First-principles data

The Fᵢ–F_O center in baddeleyite (zirconium(IV) oxide) was studied in PBE0 (remark: F_O–F_i(+2) can rearrange into a lower defect; F_O–F_i can rearrange into a lower defect; F_i(+1) can rearrange into a lower defect; F_i can rearrange into a lower defect), where its binding energy (positive if bound) for F_O¹⁺ + Fᵢ¹⁺ ⇌ (F_O-Fᵢ)²⁺ equals -0.05 eV.